| compound | case | theory | remark | result |
|---|---|---|---|---|
| reaction cyclo[C(C)CCHC(CC)CHCH]* → CCHC(CC)CHCHCC* on Ru(0001) precovered with 9.8 O per nm² | slab area 1.02 × 10⁻¹⁴ cm² per cell | RPBE//rev-vdW-DF2 | not checked against measurements; the layer rearranges into a higher form than its reference, and a lower one may exist; an adsorbed state may be short-lived | reaction energy (each species adsorbed separately) 0.31 eV |
| bare Mo(110) | reaction MoCl5 → MoCl4* + Cl* at a full inhibitor layer of benzaldehyde (bound by benzaldehyde → C7H5O* + ½ H2; 2.0 per nm²), less one molecule per cell,, 1.54 nm² cell | optB88-vdW//r2SCAN+rVV10 | not checked against measurements; other bonds change too | reaction energy (from the separated reactants to the adsorbed products) -6.65 eV |